{"compound": "Cs₂CaSi₄", "space_group": "Cmcm", "method": "DFT (r2SCAN)", "volume [Å³ per atom]": 38.0}
{"compound": "BaIn₂Po₄", "space_group": "Cccm", "method": "DFT (r2SCAN)", "calculated least direct gap [eV]": 1.05}
{"compound": "tetragonal inverse spinel magnesium orthostannate", "method": "DFT (r2SCAN)", "calculated band gap [eV]": 3.77}
{"compound": "SnP3", "space_group": "R-3m", "method": "optB86b-vdW", "calculated band gap [eV]": 0.00}
{"compound": "SrCm2O4", "space_group": "Cmcm", "method": "DFT (r2SCAN)", "largest atomic moment [μB]": 6.28, "magnetisation [T]": 0.00, "lead of parallel spins over the best other order [meV per magnetic atom]": -21}
{"compound": "orthorhombic lutetium nickelate", "method": "DFT-PBE", "calculated band gap [eV]": 0.00}
{"compound": "Sr₂TlBi₅", "space_group": "I4/mmm", "method": "DFT (r2SCAN)", "density [g/cm³]": 8.61, "energy above competing phases [meV/atom]": 161, "cohesive energy [eV/atom]": 2.51, "states at Fermi level [per eV per atom]": 0.47}
{"compound": "RbAuF₂", "space_group": "I4/mcm", "method": "DFT (r2SCAN)", "volume [Å³ per atom]": 20.1}